Computed values

Task: estimate the GGA-PBEsol result for Co₂VGe (Fm3̄m, no. 225) (at p = 8 GPa).
Answer: D(E) averaged from about 0.2 eV below to about 0.2 eV above EF 1.248 states/eV per atom, Fermi-surface average of vF 1.663 10⁵ m/s, spin polarisation near the Fermi level 10.68 % and largest atomic spin magnetic moment 0.921 Bohr magnetons